Computed values

## tetragonal Li2TiVO5 (P4/nmm)
r2SCAN+U results
remark: the magnetic order is undecided
largest atom-resolved magnetic moment: 0.70 Bohr magnetons
saturation magnetization: 0.00 T
energy change from FM to the most stable non-FM ordering: 0.0 meV per magnetic atom